First-principles data

We ran r2SCAN+rVV10 on a slab model of the monoclinic Hf$_{0.5}$Zr$_{0.5}$O$_{2}$ ($\bar{1}$11) surface (P21/c, free-standing, 6 cation layers) (Hf and Zr in alternate planes, bare, doped with 1 Si for Hf per 44 Å² cell, dopants in the middle layers) (remark: not checked against measurements) and found that its avg. effective CN of Si is 4.0, its mean distance from Si to its bonded neighbours is 1.672 Å, its average Bader effective charge of Si is 3.19 e and its average change in bond vectors far from the dopants is 0.08 Å.

We ran r2SCAN+rVV10 on a polar o-phase (Pca21) ZrO$_{2}$ (100) film with 6 layers of metal ions and vacuum on both sides (polar axis c, 1×2 cell, bare, doped with 1 Si for Zr per 51 Å² cell, dopants in the outermost cation layer) (remark: not checked against measurements) and found that its avg. effective CN of Si is 3.9, its mean distance from Si to its bonded neighbours is 1.642 Å, its average Bader effective charge of Si is 3.20 e and its average change in bond vectors far from the dopants is 0.04 Å.